DFT results

| Crystal | System | Functional | Remark | Result |
|---|---|---|---|---|
| clean TiN(100) surface | reaction [CH3O]* + Ru(EtCp)(dmpd) → dmpd* + [CH3O]Ru(EtCp) (Ru(EtCp)(dmpd) = (2,4-dimethylpentadienyl)(ethylcyclopentadienyl)ruthenium) at a full inhibitor layer of trimethoxy(propyl)silane (bound by Si(nPr)(OMe)3 → SiC5H13O2* + CH3O*; 1.7 per nm²), A = 1.78 nm² per cell | rev-vdW-DF2//r2SCAN+rVV10 | not checked against measurements; from a constrained structure, not a true saddle | transition-state energy relative to the separated reactants 4.76 eV |
| AlH3(N(CH3)3) adsorbed on Al/Sc-terminated Al3Sc(111) precovered with 6.9 Cl per nm² | in-plane cell area 1.16 nm² | r2SCAN+rVV10//rev-vdW-DF2 | the same calculation in rev-vdW-DF2 missed its lab check on clean surfaces; an adsorbed state may be short-lived; it may split as it lands | E_ads (negative if bound) -1.42 eV; coverage-induced change in adsorption energy from the clean surface (positive if weaker) 0.21 eV |